DFT results

formula	space group	theory	remark	result
In$_{2}$GaP$_{3}$	P$\bar{4}$m2, tetragonal	vdW-DF3-opt2	-	volume 24.0 Å³/atom
InPt$_{5}$Pd$_{2}$	I4/mmm, tetragonal	LDA+SOC	-	formation energy -0.18 eV/atom
MgZnC	P4$_{2}$/mmc, tetragonal	DFT (PBEsol)	-	computed band gap 0.35 eV
C$_{16}$H$_{48}$Ge$_{4}$Ga$_{2}$P$_{2}$	P$\bar{1}$, triclinic	BLYP+D3(BJ)	doubtful	hole mass (harmonic mean over directions) 4.308 m_e
CeCu2Si2	I4/mmm	MACE-MPA-0 (machine-learned potential)	without LO-TO splitting	highest zone-center phonon frequency 409 cm-1
CrFe$_{6}$Ge$_{6}$	P6/mmm, hexagonal	PET-OMat-S (machine-learned potential)	-	formation energy -0.08 eV/atom
CaFeOTe	Cmcm, orthorhombic	hybrid DFT (HSE06)	-	density 4.790 g/cm³; mean distance to the nearest neighbour 2.312 Å; lattice constant a 4.077 Å; lattice constant b 6.188 Å; lattice constant c 6.892 Å; β of the conventional cell 107.2 °
In$_{6}$P$_{2}$AsSb$_{3}$	P3m1, trigonal	SevenNet-l3i5 (machine-learned potential)	-	lowest optical phonon at the zone centre (negative if imaginary) 21.91 cm⁻¹
Mg$_{4}$Se$_{2}$I$_{3}$Br	Cm, monoclinic	HISS	doubtful	mean electron effective mass 0.38 m_e
BaYLiSe3	Cmcm	GW (G₀W₀@r²SCAN)	-	computed band gap 2.78 eV
Ca3LuNP2	Immm	hybrid DFT (HSE06)	-	computed band gap 1.16 eV
Pb2SnHgSe4	P2/m	hybrid DFT (HSE06)	doubtful: it includes the strain energy of another functional's geometry	formation energy -0.41 eV/atom
Ni2In-type SrF2	P63/mmc	r²SCAN-L	-	median energy of the optical transitions 13.43 eV
Bi$_{2}$LaAlO$_{6}$	R3, rhombohedral	vdW-DF3-opt2	-	volume 14.4 Å³/atom
Ti$_{2}$Rh$_{2}$Co$_{2}$ZnAl	P4mm, tetragonal	DFT (r2SCAN)	-	volume 13.1 Å³/atom
Ti$_{3}$Ir	P4/mmm, tetragonal	DFT (PBEsol)	-	bulk modulus 179 GPa